Computed values

tolbachite (copper(II) chloride), ultrathin sheet, 2 monolayers by DFT-PBE → IP 6.60 eV
ordered Cs0.5K0.5HF2 [No. 97], (100) face, t_film = 5.9 Å by HSE06@PBE (remark: doubtful: the cells may differ in a second way, such as a distortion that only some of them made, so their differences needn't come from the stated change) → computed direct gap E_g,dir 8.581 eV
rock-salt NaCl [Fm-3m], (110) surface, 14.1 Å film by DFT-PBE → computed band gap 4.31 eV [experiment: bulk NaCl (Fm-3m): band gap 8.97 eV]
BSb [F-43m], (110) surface, 9.2 Å film by PET-OMAD-S (machine-learned potential) → surface energy σ 1.30 J/m2